Simulation summary

According to one-shot HSE06 on r2SCAN+rVV10 orbitals and geometries, a freestanding ZrO2 membrane with (001) faces and 6 cation layers, derived from the polar oIII polymorph (Pca2_1) (polarization along c, 1×2 surface cell, positive and negative polar surfaces bearing 2 OH⁻ and 2 H⁺ respectively, La-doped (2 on Zr sites, with 1 O vacancy, per 53 Å² cell), dopants in the surface cation layer on the negative side) (remark: not checked against measurements) has a solution energy (taking up hexagonal La2O3 and giving off monoclinic ZrO2) of -0.788 eV per La.